{"formula": "rhombohedral MnNiLa2O6", "sg": "R-3", "xc": "DFT (r2SCAN)", "shear modulus [GPa]": 70, "Young's modulus [GPa]": 187}
{"formula": "Ti3N2", "sg": "R-3c", "xc": "DFT (r2SCAN)", "shear modulus [GPa]": 143, "Young's modulus [GPa]": 359}
{"formula": "γ-WO3", "xc": "r2SCAN+U", "shear modulus [GPa]": 48, "Young's modulus [GPa]": 104}
{"formula": "In4SbS8", "sg": "F-43m", "xc": "r2SCAN+rVV10", "shear modulus [GPa]": 7, "Young's modulus [GPa]": 21}